Calculated properties

| crystal | space group | case | functional | remark | result |
|---|---|---|---|---|---|
| V2GaC | R3m | - | PBEsol | - | electronic DOS in a window of about ±0.2 eV centered on the Fermi energy 0.518 states/eV per atom; ⟨v_F⟩ 3.264 10⁵ m/s; Hill shear modulus 136.5 GPa; isotropic Young's modulus in the Voigt–Reuss–Hill (VRH) scheme 330.2 GPa; elastic stiffness constant C11 367.1 GPa; elastic stiffness constant C12 82.86 GPa |
| MgYAuGa | F-43m | - | PBEsol | doubtful | electronic DOS in a window of about ±0.2 eV centered on the Fermi energy 0.335 states/eV per atom; ⟨v_F⟩ 8.335 10⁵ m/s |
| SnCdSeTe | Pm | using the SnGeSeTe cell parameters | PBEsol | - | electronic DOS in a window of about ±0.2 eV centered on the Fermi energy 0.231 states/eV per atom; ⟨v_F⟩ 6.096 10⁵ m/s |
| RbWF6 (rubidium hexafluorotungstate(V)) | R-3 | using the RbCrF6 cell parameters | HSE06 | doubtful: the cells may be in different spin or electronic states, so their differences needn't come from the stated change | electronic DOS in a window of about ±0.2 eV centered on the Fermi energy 0.641 states/eV per atom |
| MgSnTe | F-43m | using the MgPtTe cell parameters | LDA | - | electronic DOS in a window of about ±0.2 eV centered on the Fermi energy 0.455 states/eV per atom; ⟨v_F⟩ 8.233 10⁵ m/s |
| Ge2Sn5Si | Cmm2 | under biaxial strain of +1.5% in the (001) plane | LDA | - | electronic DOS in a window of about ±0.2 eV centered on the Fermi energy 0.127 states/eV per atom |
| AuAg | Fd-3m | - | HSE12 | doubtful | electronic DOS in a window of about ±0.2 eV centered on the Fermi energy 0.248 states/eV per atom |
| W3VC2N2 | R-3m | using the Ti3VC2N2 cell parameters | PBEsol | - | electronic DOS in a window of about ±0.2 eV centered on the Fermi energy 0.553 states/eV per atom |